r2SCAN+D4 predicts that AlPS4 (space group P-42c) has a magnetic moment of 0.00 μ_B/atom.